Ni$_{6}$SnSb (space group Pmm2, orthorhombic), Sn-119 Mossbauer data | r2SCAN meta-GGA | Sn isomer shift relative to CaSnO$_{3}$ or SnO$_{2}$: 1.25 mm/s | quadrupole splitting ΔE$_{Q}$ of Sn: 0.05 mm/s | electric field gradient (EFG) V$_{zz}$ at tin nuclei: 0.48 ×10²¹ V/m² | Sn-site field-gradient asymmetry parameter: 0.99
BaAu$_{11}$Sn (space group C2/m, monoclinic), Sn-119 Mossbauer data | r2SCAN meta-GGA | Sn isomer shift relative to CaSnO$_{3}$ or SnO$_{2}$: 1.77 mm/s | quadrupole splitting ΔE$_{Q}$ of Sn: 1.14 mm/s | electric field gradient (EFG) V$_{zz}$ at tin nuclei: -12.9 ×10²¹ V/m² | Sn-site field-gradient asymmetry parameter: 0.67
CaZnSnF6 (space group P312), 119Sn Mössbauer spectrum | r2SCAN meta-GGA | Sn isomer shift relative to CaSnO$_{3}$ or SnO$_{2}$: 4.58 mm/s | quadrupole splitting ΔE$_{Q}$ of Sn: 0.01 mm/s | electric field gradient (EFG) V$_{zz}$ at tin nuclei: -0.167 ×10²¹ V/m² | Sn-site field-gradient asymmetry parameter: 0.00
Zr$_{4}$AlSnC$_{2}$ (space group P$\bar{6}$m2, hexagonal), Sn-119 Mossbauer data | r2SCAN meta-GGA | Sn isomer shift relative to CaSnO$_{3}$ or SnO$_{2}$: 2.09 mm/s | quadrupole splitting ΔE$_{Q}$ of Sn: 2.66 mm/s | electric field gradient (EFG) V$_{zz}$ at tin nuclei: -32.1 ×10²¹ V/m² | Sn-site field-gradient asymmetry parameter: 0.00
Mg$_{3}$Ir$_{4}$Sn (space group Pmmm, orthorhombic), Sn-119 Mossbauer data | r2SCAN meta-GGA | Sn isomer shift relative to CaSnO$_{3}$ or SnO$_{2}$: 1.05 mm/s | quadrupole splitting ΔE$_{Q}$ of Sn: -0.47 mm/s | electric field gradient (EFG) V$_{zz}$ at tin nuclei: 5.49 ×10²¹ V/m² | Sn-site field-gradient asymmetry parameter: 0.43
SrCaSnCl6 (space group P42nm), 119Sn Mössbauer spectrum | r2SCAN+rVV10 | Sn isomer shift relative to CaSnO$_{3}$ or SnO$_{2}$: 4.40 mm/s | quadrupole splitting ΔE$_{Q}$ of Sn: -0.17 mm/s | electric field gradient (EFG) V$_{zz}$ at tin nuclei: 1.96 ×10²¹ V/m² | Sn-site field-gradient asymmetry parameter: 0.63
PtAu$_{2}$Sn$_{2}$Ge$_{2}$ (space group C2/m, monoclinic), Sn-119 Mossbauer data | r2SCAN meta-GGA | Sn isomer shift relative to CaSnO$_{3}$ or SnO$_{2}$: 2.33 mm/s | quadrupole splitting ΔE$_{Q}$ of Sn: -1.43 mm/s | electric field gradient (EFG) V$_{zz}$ at tin nuclei: 16.8 ×10²¹ V/m² | Sn-site field-gradient asymmetry parameter: 0.40
Co$_{3}$SnO$_{8}$ (space group P6$_{3}$mc, hexagonal), Sn-119 Mossbauer data | r2SCAN meta-GGA | Sn isomer shift relative to CaSnO$_{3}$ or SnO$_{2}$: 0.28 mm/s | quadrupole splitting ΔE$_{Q}$ of Sn: 0.56 mm/s | electric field gradient (EFG) V$_{zz}$ at tin nuclei: -6.71 ×10²¹ V/m² | Sn-site field-gradient asymmetry parameter: 0.00
La$_{4}$SnSb (space group C2/c, monoclinic), Sn-119 Mossbauer data | r2SCAN meta-GGA | Sn isomer shift relative to CaSnO$_{3}$ or SnO$_{2}$: 1.95 mm/s | quadrupole splitting ΔE$_{Q}$ of Sn: -1.70 mm/s | electric field gradient (EFG) V$_{zz}$ at tin nuclei: 20.4 ×10²¹ V/m² | Sn-site field-gradient asymmetry parameter: 0.17
Ba$_{4}$Cu$_{3}$SnO$_{9}$ (space group Pm$\bar{3}$n, cubic), Sn-119 Mossbauer data | r2SCAN meta-GGA | Sn isomer shift relative to CaSnO$_{3}$ or SnO$_{2}$: 0.19 mm/s | quadrupole splitting ΔE$_{Q}$ of Sn: -0.01 mm/s | electric field gradient (EFG) V$_{zz}$ at tin nuclei: 0.101 ×10²¹ V/m² | Sn-site field-gradient asymmetry parameter: 0.18
MgRhSn (space group P-62m), 119Sn Mössbauer spectrum | r2SCAN meta-GGA | Sn isomer shift relative to CaSnO$_{3}$ or SnO$_{2}$: 1.78 mm/s | quadrupole splitting ΔE$_{Q}$ of Sn: -1.12 mm/s | electric field gradient (EFG) V$_{zz}$ at tin nuclei: 13.1 ×10²¹ V/m² | Sn-site field-gradient asymmetry parameter: 0.40
Ba8Sn2Ge (space group C2/m), 119Sn Mössbauer spectrum | r2SCAN meta-GGA | Sn isomer shift relative to CaSnO$_{3}$ or SnO$_{2}$: 1.93 mm/s | quadrupole splitting ΔE$_{Q}$ of Sn: -0.61 mm/s | electric field gradient (EFG) V$_{zz}$ at tin nuclei: 6.69 ×10²¹ V/m² | Sn-site field-gradient asymmetry parameter: 0.77